reaction Ni(dmap)2* → Ni(dmap)* + dmap* on Ni/Si-terminated NiSi(111) precovered with 3.9 I per nm², 1.54 nm² cell, dmap: 1-dimethylamino-2-propoxide by harmonic transition-state theory on RPBE//rev-vdW-DF2 (remark: may be too fast, as any rise to the separated fragments isn't counted) -> log10 of the forward rate constant in s⁻¹ at 200 °C 10.0, log10 of the forward rate constant in s⁻¹ at 300 °C 10.5, log10 of the forward rate constant in s⁻¹ at 400 °C 10.9
initially unpassivated ZrN(100) with sulfur adsorbed to an areal density of 1.2 atoms/nm², reaction 1/2 S2(g) → S(surface), 0.84 nm² surface cell by r²SCAN+rVV10 (remark: not checked against measurements) -> mean reaction energy between zero coverage and this coverage -2.66 eV
InP in F-43m, ordered alloy with Y on 1 of 8 In sites, neutral In7YP8 cell of symmetry F-43m, in tension along [111], other stresses relaxed by HSE06 on r²SCAN geometries (remark: on a coarse k-mesh that may miss the band edges) -> Eg at the highest stress reached in r2SCAN (highest filled to lowest empty state, 0 if the impurity supplies carriers) 0.42 eV
reaction 1/2 [Al(N(CH3)2)3]2(g) + NiCp(NO)(g) → NiAl(s) + CpH(g) + 3 CH3NCH2(g) + 1/2 N2(g) + H2O(g) by r²SCAN+rVV10//rev-vdW-DF2 (remark: this method missed its lab check, putting depositions too far uphill) -> ΔE_elec of reaction 1.83 eV, Gibbs free energy of reaction at 200 °C and 1 bar partial pressure of each gas -1.69 eV, Gibbs free energy of reaction at 300 °C and 1 bar partial pressure of each gas -2.35 eV, Gibbs free energy of reaction at 400 °C and 1 bar partial pressure of each gas -3.01 eV
α-cristobalite SiO2(101) with 2.4 OSi(CH3)3 nm⁻² and 2.4 OH nm⁻², reaction O-H* + WF6 → O-WF5* + HF (first ligand exchange), 1.63 nm² supercell by r²SCAN+rVV10 (remark: this method missed its lab check on barriers) -> energy barrier relative to the adsorbed reactants 0.95 eV, ETS relative to the separated reactants 0.59 eV, backward activation energy from the adsorbed product complex 0.96 eV, overall kinetic barrier (largest E_later − E_earlier over all pairs of states, counting desorption) 0.95 eV
RhSi in Pnma, V on Rh's site by optB86b-vdW on r²SCAN geometries (remark: not checked against measurements) -> solution energy of V relative to bulk V and bulk Rh 1.48 eV
Ni2Al3 in P-3m1, La dopant on an Al site, most stable of the symmetry-inequivalent sites, chemical-potential limits from the pure elements or the onset of spontaneous vacancies, other compounds neglected by RPBE on r²SCAN geometries (remark: not checked against measurements) -> heat of solution of bulk lanthanum at the Ni-rich limit 1.37 eV, heat of solution of bulk lanthanum at the Al-rich limit 2.36 eV
the aqueous cleavage of the Si-O bond of SiF3-OSi(OH)2F (a cluster model of SiO2) by water (helped by H3PO4), 3 further explicit waters, etchant at 1 mol/L, an alternative to the lowest path found, associative path by r²SCAN-D4/SMD//B3LYP-D4 (remark: this method missed its lab check; rough, as a constrained structure stands in for a saddle) -> effective activation Gibbs energy at 25 °C (maximum rise above the lowest preceding minimum, reactants included) 40.9 kJ mol⁻¹
CaF2(111), ligand transfer F* + Hacac → acac* + HF, which hands acac to a top Ca atom (originally bonded to 7 F), 1.52 nm² surface cell by transition-state theory on ωB97M-V//r²SCAN+rVV10 (remark: r2SCAN+rVV10 missed its lab check on barriers; a lower path may exist; the products lie above the transition state) -> log10 of the rate per empty site in s⁻¹ for gas-phase reactant at 1 Torr crossing the barrier at 150 °C 0.1, log10 of the rate per empty site in s⁻¹ for gas-phase reactant at 1 Torr crossing the barrier at 250 °C 0.0, log10 of the rate per empty site in s⁻¹ for gas-phase reactant at 1 Torr crossing the barrier at 350 °C -0.1, log10 of the kinetic constant in s⁻¹ for the adsorbed molecule passing over the barrier at 150 °C 3.4, log10 of the kinetic constant in s⁻¹ for the adsorbed molecule passing over the barrier at 250 °C 5.1, log10 of the kinetic constant in s⁻¹ for the adsorbed molecule passing over the barrier at 350 °C 6.3
hydroxylated monoclinic HfO2 (-111) facet with 2.3 terminal OH and 2.3 μ-OH groups per nm², W atom (bonded to 4 N, and to O of the surface) of intact adsorbed W(NtBu)2(NMe2)2, surface coverage 0.57 nm⁻² by HSE06 ΔSCF on r²SCAN+rVV10 geometries (remark: its lab check passed, but had no case like this; its calibration, in a metal, may not carry over; at best metastable, as a reacted form is lower; less sure for a transition metal in a compound) -> W 4f7/2 core-level binding energy (CLBE, from the surface's pre-adsorption vacuum level, aligned to one measured peak) 38.64 eV
a shorted capacitor of polar (Pca21) Hf0.5Zr0.5O2 (001) between Si-ended CoSi2(001) electrodes, 16 cation planes thick, ordered alloy, fluorite-type CoSi2 strained to fit the film, abrupt single-domain model, polarization counted from cubic fluorite by r²SCAN+rVV10 (remark: this method missed its lab check; the electrode is strained by up to 5.1%; includes any change in the interface's bonding) -> eff. screening length 0.001 Å
hydrogen loss from adsorbed MoH2 (MoH2* → MoH* + H*) on the Mo/Si-terminated (110) slab of tetragonal MoSi2 by harmonic transition-state theory on optB88-vdW//rev-vdW-DF2 (remark: the same calculation in rev-vdW-DF2 missed its lab check on barriers) -> log10 of the forward rate constant in s⁻¹ at 200 °C 3.6, log10 of the forward rate constant in s⁻¹ at 300 °C 5.3, log10 of the forward rate constant in s⁻¹ at 400 °C 6.5, log10 of the reverse rate constant in s⁻¹ at 300 °C, per site at unit coverages 11.3
reactant adduct in the vapor-phase protolysis step MoCl4 + H2O2 → Mo(OOH)Cl3 + HCl, in the S = 1 spin state by ωB97X-D3(BJ) -> Mo–Cl separation for the bond that undergoes scission in the reaction 2.26 Å, Mayer bond order of the Mo–Cl bond broken in the reaction 1.00, H–O separation for the bond that undergoes scission in the reaction 0.98 Å, Mayer bond order of the H–O bond broken in the reaction 0.94, distance between the Mo and O atoms that become bonded in the reaction 2.30 Å, Mo–O Mayer BO (bond made in the reaction) 0.31
TiSi2(131) surface step SiCl3CH3(ad) → SiCl2CH3(ad) + Cl(ad) (Strukturbericht C54, Si/Ti-terminated, cell edges a < b < c) by rev-vdW-DF2 (remark: not checked against measurements) -> reaction energy at infinite separation of the adsorbed species -2.16 eV
shorted W(110)/w-Al0.67Sc0.33N(0001)/Al(111) stack, listed bottom/film/top, 8 cation planes thick, ordered alloy with zigzag chains of the rarer cation, bcc W and fcc Al strained to fit the film, abrupt single-domain model, polarized away from the top interface by PBEsol with a finer k-mesh on r²SCAN+rVV10 geometries (remark: the same calculation in HSE06 missed its lab check; an electrode reconstructed) -> n-type SBH (polarization away from the interface) 0.79 eV, electron barrier Φe at the interface with positive bound polarization charge 1.22 eV, hole barrier height for polarization directed away from the interface 2.14 eV, Φp (P pointing toward the interface) 1.71 eV
P-4m2 GaAlAs2 doped with 1.4×10²¹ cm⁻³ O (6.25% of the As sites), ordered alloy, periodic array of neutral dopants, at the undoped r2SCAN lattice, site symmetry mm2, no spin-orbit coupling by LAK on r²SCAN geometries (remark: not checked against measurements; another form is close in energy, and other methods may prefer it) -> theoretical average energy of the lowest majority-spin dopant band in the gap above the VB edge 0.92 eV, theoretical minimum energy of the lowest spin-majority impurity band in the band gap, measured from the valence band maximum 0.56 eV, theoretical top of the lowest majority-spin impurity band in the gap above the valence band edge 1.02 eV, fractional occupation of the lowest-energy majority-spin impurity band in the gap 100 %, O weight of the lowest majority-spin impurity band in the band gap 9 %, share on O's neighbours of the lowest majority-spin impurity band in the gap 43 %
wurtzite BeO in P63mc, Gd on Be's site by DD-RSH-CAM (remark: this method missed its lab check) -> lower limit of the stable charge states -5 e
Sb_4 on W(110)-(2×1)-O (0.5 ML, threefold hollow sites), unreacted adsorbed state by RPBE (remark: the same calculation in r2SCAN+rVV10 missed its lab check; a larger cell may hold a lower, longer shape; the flat form isn't level) -> relative energy of the upright or heaped isomer with respect to the flat-lying isomer 0.34 eV
non-crystalline In-Ga oxide of metal composition In:Ga = 2:1, O atom (bonded to 3 In and 1 Ga; 3.32 Å from the defect) at an O vacancy holding two H (charge +2; as one H on metal and a hydroxyl; the missing O was bonded to 2 In and 2 Ga; nearest metals Ga at 1.9 Å, In at 2.2 Å, In at 2.3 Å, Ga at 3.3 Å and Ga at 3.5 Å) by r²SCAN (remark: such values missed their lab check; a learned potential made the glass; the sign means little, as η is near 1) -> C_Q (e²qQ/h) of ¹⁷O 1.91 MHz, electric field gradient asymmetry parameter 0.90
In-Ga-Zn oxide (amorphous, 5:1:3 metal atomic ratio), hydroxyl's O at an O vacancy holding two H (charge +2) by r²SCAN (remark: such values missed their lab check; a learned potential made the glass; some sites include a lasting rearrangement of the glass) -> ¹⁷O C_Q magnitude (mean of 6 sites) 4.68 MHz, min abs(C_Q) of ¹⁷O over 6 sites 3.16 MHz, max abs(C_Q) of ¹⁷O over 6 sites 5.96 MHz, site-to-site variation in the absolute ¹⁷O quadrupole coupling constant C_Q (1σ, 6 sites) 0.93 MHz, mean magnitude of the nuclear quadrupole coupling constant C_Q of ¹⁷O over the 3 sites bonded to 3 In 4.58 MHz, mean magnitude of the ¹⁷O quadrupolar coupling constant C_Q over the 3 sites coordinated by 1 In and 2 Zn 4.79 MHz
the aqueous cleavage of the Si-Si bond of SiF3-Si(OH)3 (a cluster model of silicon) by water, 3 further explicit waters, in pure water, associative path by LC-ωPBE-D3(BJ)/SMD//B3LYP-D4 (remark: this method missed its lab check; the change with temperature is unreliable) -> per-bond log10 TST rate (rate in s⁻¹) in water alone at T = 80 °C -4.7, per-bond log10 TST rate (rate in s⁻¹) in water alone at T = 160 °C -3.1
α-aluminum(III) oxide in R-3c, interstitial Ni, charge +1, spin 1/2, about Ci symmetry, nucleus: Al with 6 O at 1.84 to 1.97 Å, 3.67 Å from the atom with the most spin, mean of 2 alike by PBEsol on HSE06 geometries (remark: the isotropic part lacks core polarization) -> isotropic ²⁷Al HFCC 4.75 MHz, b(²⁷Al) = (A∥ − A_iso)/2 0.70 MHz
gaseous SiH2(OiPr), name: dihydrido(isopropoxo)silicon by binary-encounter-Bethe (BEB) theory on G0W0 levels//ωB97X-D3(BJ) (remark: not checked against measurements) -> electron energy at the ionization cross section maximum 72 eV
reaction Al(CH3)3* → Al(CH3)2* + CH3* on Al-terminated Al3Ti(110) precovered with 3.6 N(CH3)2 per nm², surface cell area 1.4 nm² by optB88-vdW//rev-vdW-DF2 (remark: this method puts whole depositions too far uphill; an adsorbed state may be short-lived; it may split as it lands; the layer rearranges into a higher form than its reference, and a lower one may exist) -> reaction energy at infinite separation of the adsorbed species -0.07 eV